Calculated properties

Compound	Case	Method	Remark	C 1s core-level binding energy relative to E_F (calibrated against one experimental peak) [eV]
bare (110)-oriented tantalum surface	C atom (in C6H18N3Ti; bonded to 3 H and N; C-N 1.44 Å) of the adsorbed product of the step Ti(NMe2)4 → Ti(NMe2)3* + NMe2*, coverage 0.81 × 10¹⁴ cm⁻²	RPBE ΔSCF on r2SCAN+rVV10 geometries	its lab check passed, but had no case like this; the product may have lower forms; the hole is probably overscreened in this small cell	285.61